Computed values

| Compound | Space group | Theory | Calculated band gap [eV] | observed |
|---|---|---|---|---|
| Heusler GaNi$_{2}$Nb | #225 | DFT (LDA) | 0.0 | band gap = 0 eV (Heusler, a metal, no gap) |